Simulation summary

monoclinic Cs2TaNiSe4 (0 0 1) surface (C2/c, No. 15)
functional: r2SCAN+rVV10
surface energy: 0.19 J/m2

Sc2BC2 (I4/mmm)
functional: DFT (PBEsol)
formation energy: -0.62 eV/atom

Hf4GeC2 (Cmcm)
functional: DFT (r2SCAN)
formation energy: -0.90 eV/atom

tetragonal Hf4PdCu (P4/mmm, No. 123)
functional: DFT (r2SCAN)
net magnetic moment: 0.00 μB/atom

monoclinic SrNi7Al16O32 (C2, No. 5)
functional: r2SCAN+U
net magnetic moment: 0.04 μB/atom

orthorhombic SrZrO3 (Pnma, No. 62), treated as non-magnetic
functional: DFT (r2SCAN)
formation energy: -3.59 eV/atom
lab value: SrZrO3 (Pnma): formation enthalpy -1767.3 kJ/mol (298 K)

trigonal ordered EuIn1.5Al0.5 (P3m1, No. 156)
functional: DFT (r2SCAN)
bulk modulus: 46 GPa

orthorhombic SrAuGa (0 1 1) surface (Imm2, No. 44)
functional: RPBE
remark: relaxed again to a volume 10% larger than its try's
adsorption energy of H2O by RPBE: -0.51 eV

trigonal Sr2CdIn3 (P3m1, No. 156)
functional: r2SCAN+rVV10
volume: 29.2 Å³/atom

B1 CrC, treated as non-magnetic
functional: DFT (r2SCAN)
density: 6.40 g/cm³
cohesive energy: 5.27 eV/atom
states at Fermi level: 1.005 per eV per atom

monoclinic Cu2HgGeTeSe3 (Cm, No. 8)
functional: r2SCAN+rVV10
volume: 24.1 Å³/atom

orthorhombic Dy2Cd3 (Cmcm, No. 63)
functional: DFT (r2SCAN)
remark: 4f moments left out; the magnetic order is undecided
largest atomic moment: 0.20 μB
magnetisation: 0.00 T
size of the spin polarisation at Fermi level: 0.00 %
lead of parallel spins over the best other order: -1 meV per magnetic atom

monoclinic BaSr2Y2Cu2PtO10 (Cm, No. 8)
functional: r2SCAN+rVV10
largest atomic moment: 0.62 μB
magnetisation: 0.00 T
lead of parallel spins over the best other order: -4 meV per magnetic atom

monoclinic Zr7As4 (C2/m, No. 12)
functional: DFT (r2SCAN)
elongation of the equilibrium shape: 1.02
flatness of the equilibrium shape: 1.1
share of the equilibrium shape on its main form of face: 11 %
mean surface energy of the equilibrium shape: 1.62 J/m²
formation energy of a 5 nm particle: -0.871 eV per atom
sphericity of the equilibrium shape: 0.95

hexagonal Nb4SnC3 (P63/mmc, No. 194)
functional: DFT (PBEsol)
mean surface energy of the equilibrium shape: 2.01 J/m²
share of the equilibrium shape on its main form of face: 38.1 %
flatness of the equilibrium shape: 1.18
elongation of the equilibrium shape: 1
sphericity of the equilibrium shape: 0.93
formation energy of a 5 nm particle: -0.377 eV per atom

triclinic Sr14Fe14O39 (P1, No. 1)
functional: r2SCAN+U
theoretical band gap: 0.00 eV